When Pd-site Co in PdAl2 (Fm-3m) (1 out of 8) is calculated with HISS, the density of electronic states g(E) within roughly 0.4 eV on either side of the Fermi level is 0.344 states/eV per atom. We ran HSE on Ir-site Sc in CsCl-type IrAl (1 out of 16) and found that its density of electronic states g(E) within roughly 0.4 eV on either side of the Fermi level is 0.288 states/eV per atom. We ran rev-vdW-DF2 on Bi2In2GaSbSe9 (Cm) and found that its volume per atom is 26.7 Å3/atom. We ran r²SCAN on a neutral Al vacancy defect in ScCu9Al2 (C2/m) (relative to the pure elements, supercell of 36 atoms) and found that its energy of formation is 1.92 eV. We ran r²SCAN on Pt3Te2 (R32) and found that its lattice parameter along the a axis is 6.762 Å, its c is 8.054 Å, its mass density is 13.13 g/cc, its average nearest-neighbor distance is 2.659 Å and its smallest interatomic separation is 2.659 Å. We ran r²SCAN on InRhF6 (R-3) and found that its lattice parameter along the a axis is 5.040 Å and its c is 14.21 Å. We ran r²SCAN on MgCd3Zn2O6 (Pm) and found that its lattice parameter along the a axis is 5.857 Å, its b is 3.374 Å and its c is 8.446 Å. We ran r²SCAN on the (11-20) surface of Hf2WTiC4 (R3m) (7.9 Å film) and found that its average nearest-neighbor distance is 2.122 Å, its slab thickness between the outermost nuclei is 6.479 Å and its smallest interatomic separation is 1.998 Å. When a neutral Cu vacancy defect in cubic spinel CuCr2O4 (28-site supercell) is calculated with r²SCAN, the density of electronic states g(E) within roughly 0.4 eV on either side of the Fermi level is 0.514 states/eV per atom, the spin polarisation near the Fermi level is 99.93 %, the total magnetic moment per cell is 19 Bohr magnetons and the largest on-site spin moment is 2.350 Bohr magnetons. We ran r²SCAN on Zr2TiGe2 (P4/mbm) and found that its calculated band-gap energy is 0.00 eV. When Ca substituting for Mg in Ba2MgAg2 (P4/mbm) (1 in 6) is calculated with HISS, the density of electronic states g(E) within roughly 0.4 eV on either side of the Fermi level is 0.607 states/eV per atom. We ran r²SCAN on the (110) surface of In6Ga2Bi (C2/m) (8.5 Å film) (remark: doubtful: it includes the strain energy of another functional's geometry) and found that its surface energy σ is 0.30 J m-2. We ran r²SCAN on the (100) surface of NiSeO3 (Pnma) (8.8 Å film) (remark: not the ground state) and found that its magnetic moment per atom is 0.40 μB/atom. When Ti-site Ag in Ti2MoSb (P4/mmm) (1 out of 16) is calculated with r²SCAN, the density of electronic states g(E) within roughly 0.4 eV on either side of the Fermi level is 0.655 states/eV per atom. When AuSn2Bi (R3m) is calculated with GGA-PBEsol (remark: without LO-TO splitting), the highest-frequency Γ mode without LO–TO splitting is 124 cm⁻¹. When the (10-10) surface of LaScNi2Ga2 (P-3m1) (11.0 Å film) is calculated with HSE, the calculated band-gap energy is 0.00 eV.